DFT results

With LDA on r2SCAN+rVV10 geometries, we obtain for a freestanding (101)-oriented HfO₂ thin film 8 cation layers thick, cut from the ferroelectric orthorhombic Pca2_1 phase (polar c axis, 1×2 supercell, 3 OH⁻ adsorbed on the positive surface and as many H⁺ on the negative surface per 73 Å² cell) (remark: not checked against measurements) an energy of the crystal that it was cut from relative to the bulk monoclinic (P21/c) phase of 48.6 meV per cation.